Calculated properties

When SiClI3(ads) → SiClI2(ads) + I(ads) on NiSi(111) with mixed Ni/Si termination is calculated with r2SCAN+rVV10//rev-vdW-DF2 (remark: not checked against measurements), the reaction energy at infinite separation of the adsorbed species is -2.00 eV.
When an O atom (neighbours Ga at 1.88 Å (which has 4 O), Ga at 1.91 Å (6 O), Zn at 1.94 Å (4 O); 2.53 Å from the defect) at interstitial H (charge -1; as H on metal; nearest metals Ga at 1.5 Å, Ga at 2.0 Å, Ga at 3.2 Å, Zn at 3.3 Å and Ga at 3.6 Å) in a-GaZnO (Ga:Zn = 5:1) is calculated with LAK ΔSCF on r2SCAN geometries (remark: not checked against measurements; a learned potential made the glass; usually not the lowest form at this charge; includes a lasting rearrangement of the glass; without the cell's charged background, about 0.2 eV higher per unit of positive charge), the ΔE_B(O 1s) with respect to the pristine-film O average is -0.90 eV.
When the reaction [C4H9O3P]H* + RuO4 → [C4H9O3P]ORuO2(OH)* at a full inhibitor layer of butylphosphonic acid (bound by BuPO3H2 + OH* → PC4H10O3* + H2O; 3.4 per nm²), less one molecule per cell, on amorphous SiO2 surface with an OH density of 4.1 nm⁻² (1.45 nm² cell, gas at 10 Pa) is calculated with transition-state theory on rev-vdW-DF2//r2SCAN+rVV10 (remark: not checked against measurements; one patch of a glass that a learned potential made; the slab has a lower form; with estimated vibrations), the log10 of the site-normalized net reaction rate in s⁻¹ at 150 °C, with competing channels neglected is -6.4, the log10 of the site-normalized net reaction rate in s⁻¹ at 250 °C, with competing channels neglected is -5.1 and the log10 of the site-normalized net reaction rate in s⁻¹ at 350 °C, with competing channels neglected is -5.0.
We ran HSE06 ΔSCF on r2SCAN geometries on an O atom (of a hydroxyl; neighbours Zn at 2.05 Å (which has 5 O), Zn at 2.08 Å (5 O), In at 2.34 Å (5 O); H at 0.973 Å; 0.97 Å from the defect) at interstitial H (charge +1; as a hydroxyl; nearest metals Zn at 2.5 Å, Zn at 2.6 Å, In at 2.7 Å, Zn at 2.9 Å and Zn at 3.0 Å) in amorphous InGaZnO4 (cooled at 3 K/ps) (remark: a learned potential made the glass; without the cell's charged background, about 0.2 eV higher per unit of positive charge) and found that its ΔE_B(O 1s) with respect to the pristine-film O average is 1.49 eV.
We ran DFT (r2SCAN) on F-doped amorphous In-Ga-O (one F_O, In:Ga = 2:1) (at an O site originally bonded to Ga at 1.90 Å, In at 2.03 Å, In at 2.18 Å, Fermi level at the conduction band minimum, against ½F2 and ½O2) (remark: a learned potential made the glass; not checked against measurements; one site in one model) and found that its charged-state formation energy (q = +1) is -1.56 eV.
We ran r2SCAN-D4//ωB97X-D3(BJ) on the gas-phase dissociative ionization e⁻ + InCpCl2 → InCpCl + Cl⁺ + 2 e⁻ (remark: not checked against measurements) and found that its thermochemical threshold at 0 K is 16.61 eV.
We ran DFT (r2SCAN) on (10-19)[1-210] STGB in hcp Ru (remark: not checked against measurements; the cut leaves faces that lie above the crystal's plain ones) and found that its work of separation, W_sep is 4.75 J m⁻².
We ran hybrid DFT (HSE06) on an interstitial Cu atom in ordered Hf0.5Zr0.5O2 (space group No. 7) (an ordered alloy, in the lowest form on its migration path) (remark: a rival form or path lies close; not checked against measurements) and found that its trace of the relaxation volume tensor for q = +2, E_F at the VBM is 12.0 Å^3 and its relaxation volume (charge state +2, electron reservoir at the CBM) is 15.5 Å^3.
When the aqueous oxidation of the Si-H bond of SiH3-H by H2O2 (3 further explicit waters, etchant at 1 mol/L, one-step oxidation) is calculated with LC-ωPBE-D3(BJ)/SMD//B3LYP-D4 (remark: this method missed its lab check; the change with temperature is unreliable), the log10 of the Eyring rate constant per bond (s⁻¹) at 80 °C and 1 M etchant is -11.9.
We ran PBEsol ΔSCF on r2SCAN+rVV10 geometries on a surface Al atom (bonded to 6 Ru and 2 Al, and to O of the adsorbate; level with the adsorbate-free surface's top heavy atom) beside reacted SOCl2 (split into OS (on Al and Ru) and 2 × Cl (on Al and Ru)) on RuAl(110) (clean surface) (coverage 1.00 per nm²) (remark: its lab check passed, but had no case like this; other products may be lower) and found that its Al 2p3/2 BE shift from the substrate signal is 0.62 eV.
When the gas-phase dissociative ionization e⁻ + GaMe(CF3) → GaMe⁺ + CF3 + 2 e⁻ is calculated with PBE0-D3(BJ)//ωB97X-D3(BJ) (remark: not checked against measurements), the thermochemical threshold at 0 K is 9.12 eV.
We ran r2SCAN-D4//ωB97X-D3(BJ) on the dissociation of CuHF into CuF and H in the gas phase (remark: not checked against measurements) and found that its D_0 is 2.12 eV.
We ran harmonic transition-state theory on rev-vdW-DF2 on bond cleavage in Mo(NH)F5* yielding MoNF5* and H* on the Mo/N-terminated (001) facet of β-phase Mo2N (remark: this method missed its lab check on barriers) and found that its log10 of the forward rate coefficient in s⁻¹ at 200 °C is 6.2, its log10 of the forward rate coefficient in s⁻¹ at 300 °C is 7.3, its log10 of the forward rate coefficient in s⁻¹ at 400 °C is 8.1 and its log10(k_rev/s⁻¹) at 300 °C, per site at unit coverages is 1.0.
We ran DD-PBE0 on HSE06 geometries on an interstitial Cr atom neighboring substitutional Al in Si (charge +1, spin 2, about Cs symmetry, nucleus: Si with 4 Si at 2.33 to 2.36 Å, 4.86 Å from the atom with the most spin, mean of 2 alike) and found that its local spin population from Voronoi analysis is 0.014 electrons.
We ran hybrid DFT (HSE06) on Pca2₁ HfO2 with 3.12% Pb on cation sites, compensated by vacancies on 1.56% of O sites (stress-free, one quasi-random Hf31PbO63 cell) (remark: not checked against measurements) and found that its orientationally averaged ε_∞ is 4.47.
We ran LAK + Boltzmann transport with a constant mean free path on Zn5Ca (space group No. 191) (r2SCAN structure) (remark: the same calculation in r2SCAN missed its lab check) and found that its low-field Hall coefficient R_0 for H ∥ a at T = 295 K is 1.75 ×10⁻¹⁰ m³/C, its ordinary weak-field Hall coefficient at 295 K with the field along the c axis (negative for electron-like carriers) is 0.556 ×10⁻¹⁰ m³/C and its ordinary Hall coefficient R_0 in the weak-field limit at 295 K, averaged over directions (negative for electron-like carriers) is 1.35 ×10⁻¹⁰ m³/C.